{"formula": "In-Ga-Zn oxide (amorphous, 1:3:6 metal atomic ratio)", "case": "Zn atom (bonded to 4 O; to 5 O without the defect; 3.45 Å from the defect) at an O vacancy with one H 3.7 Å away (charge -1; as H on metal; the missing O was bonded to 1 Ga and 3 Zn; the metals nearest to the vacant site are Ga at 1.3 Å, Ga at 1.7 Å, Zn at 2.3 Å, Zn at 3.3 Å and Zn at 3.4 Å)", "xc": "LAK on r²SCAN geometries", "remark": "such values missed their lab check; a learned potential made the glass; metals trap two of the electrons, and in HSE06 such forms are almost never as stable as charge +1", "electric quadrupole interaction constant C_Q(⁶⁷Zn) [MHz]": -15.7}
{"formula": "amorphous indium-zinc oxide (1:2 In:Zn)", "case": "Zn atom (bonded to 4 O; 2.02 Å from the defect) at an O vacancy (charge +2; the missing O was bonded to 4 Zn; nearest metals Zn at 2.0 Å, Zn at 2.4 Å, Zn at 2.8 Å, Zn at 2.8 Å and Zn at 3.1 Å)", "xc": "HSE06 on r²SCAN geometries", "remark": "such values missed their lab check; a learned potential made the glass; includes a lasting rearrangement of the glass", "electric quadrupole interaction constant C_Q(⁶⁷Zn) [MHz]": 29.5}
{"formula": "amorphous gallium-zinc oxide (2:1 Ga:Zn)", "case": "Zn atom (bonded to 5 O; 2.48 Å from the defect) at interstitial H (charge -1; as H on metal; nearest metals Ga at 1.6 Å, Zn at 2.5 Å, Zn at 3.0 Å, Zn at 3.1 Å and Zn at 3.2 Å)", "xc": "HSE06 on r²SCAN geometries", "remark": "such values missed their lab check; a learned potential made the glass; usually not the lowest form at this charge", "electric quadrupole interaction constant C_Q(⁶⁷Zn) [MHz]": 27.2}
{"formula": "In-Ga-Zn oxide (amorphous, 5:1:6 metal atomic ratio)", "case": "Zn atom (bonded to 4 O; 3.54 Å from the defect) at an O vacancy with one H 3.7 Å away (charge -1; as H on metal; the missing O was bonded to 2 In and 2 Zn; the metals nearest to the vacant site are Zn at 1.8 Å, In at 2.0 Å, Zn at 2.3 Å, In at 2.7 Å and In at 3.4 Å)", "xc": "HSE06 on r²SCAN geometries", "remark": "such values missed their lab check; a learned potential made the glass; it may ionize in a larger cell; metals trap two of the electrons, and in HSE06 such forms are almost never as stable as charge +1", "electric quadrupole interaction constant C_Q(⁶⁷Zn) [MHz]": 13.7}